First-principles data

When Sn4O2IBrF2 [Pmna, no. 53] is calculated with r2SCAN, the ρ is 5.85 g/cc and the cohesive energy of the solid is 3.75 eV/atom.